First-principles data

beta-Ga2O3 (C2/m, monoclinic), antimony atom occupying a gallium lattice site, charge +1, spin 1/2, on the Ga site with 6 O at a mean 2.00 Å, about Cs symmetry, nucleus: Sb with 6 O at 2.05 to 2.17 Å, part of the defect and with the most spin; PBEsol on HSE06 geometries (remark: this charge is never the stable one; the isotropic part lacks core polarization; in a test radical the isotropic part was over 25% off the all-electron value); isotropic ¹²¹Sb hyperfine coupling constant 13055 MHz; anisotropic ¹²¹Sb hyperfine constant b (A∥ = a + 2b) 5.36 MHz